La3Au4 in R-3 by RPBE (remark: −2.75 eV and −2.67 eV on other faces) → RPBE ΔE_ads(*O) -2.379 eV
Ca2GdO3 in P-3m1, nickel in an interstitial position by r²SCAN (remark: with one O atom pushed out of its site, with the framework broken) → binding energy (BE) of one additional Ni atom -3.85 eV
Na2Pt3Ga5 in Ibam by r²SCAN → shear modulus 31 GPa, Young's modulus E 83 GPa
ThSiO4 in P21/c by HSE06 → theoretical bandgap 6.97 eV
NbPd6Ag in Cmmm, (101) surface by r²SCAN → E_vac − EF 4.78 eV
ZrSi2O6 in C2/c by r2SCAN, of the electrons alone, at long wavelengths → real part of the refractive index 1.729, Δn 0.058
SrMg8Ag4 in I4/mmm by r²SCAN → total magnetic moment per atom 0.00 Bohr magnetons per atom
(010)-oriented CdBeSe2 surface in Pna21 by r2SCAN+rVV10 → ionisation energy 6.14 eV